Calculated properties

crystal  space group  theory  remark  net spin moment [μ_B/atom]
Zr2CN  R-3m  r2SCAN  -  0.00
Zr2AsTe2  R-3m, no. 166  r2SCAN+rVV10  -  0.00
Rb2TiTeO6  R3, no. 146  HSE06  -  0.00
CuGe3S8F48  C2/m  r2SCAN+rVV10  the magnetic order is undecided  0.02
Sc4TeS2  Cmcm, no. 63  r2SCAN+rVV10  -  0.00
TmBiTe3  R3m  HSE06+D3  4f moments left out  0.00
TlIn2GaTe4  I222  HSE06  -  0.00
ZrV2Se4  C2/m, no. 12  r2SCAN  -  0.00
Mo3Se3Br  R-3  r2SCAN  the magnetic order is undecided  0.00
Mo11CoSi24  P1, no. 1  r2SCAN  -  0.00
Ga7SbSe20  Cm  rev-vdW-DF2  -  0.00
Ag2HgGeTe3S  Cm, no. 8  HSE06  -  0.00
Ag3CuCl4  Pmn21, no. 31  r2SCAN  -  0.00
YCuGa  Pnma  r2SCAN  -  0.00
InB3O6  C2, no. 5  HSE06  -  0.00
zinc-blende tin carbide  -  r2SCAN  -  0.00
Cs6GaSb3  P21/m  HSE06  -  0.00
albite (NaAlSi3O8)  -  r2SCAN  -  0.00
lithium tetrabromopalladate(II)  Cmce, no. 64  r2SCAN+rVV10  -  0.00
LiVP2Se6  C2  r2SCAN+rVV10  the magnetic order is undecided  0.20
Bi8In7AlO24  P1, no. 1  r2SCANh  -  0.00
Tb18DyOs35Si36  C2  r2SCAN  4f moments left out  0.00
Cu2MgSiTe3Se  Cm  r2SCAN+rVV10  -  0.00
CsCl-type LiAg  Pm-3m  r2SCAN  -  0.00
BiZn4Cr3(P2O7)4  P1, no. 1  r2SCAN+U  -  0.00
La3BiO6  Ibca, no. 73  r2SCAN  -  0.00
ZnTaO3  P-1, no. 2  HSE06  -  0.00
Mg2CrRh5B2  P4/mbm, no. 127  r2SCAN  -  0.00
Bi6O5F8  P21/c  r2SCAN  -  0.00
Rb2Ca2Si2O7  P-31m  r2SCAN+rVV10  -  0.00
Hf2TiN3  I4/mmm, no. 139  OFR2  -  0.00
Hf4NbN4  I4/m, no. 87  r2SCAN  -  0.00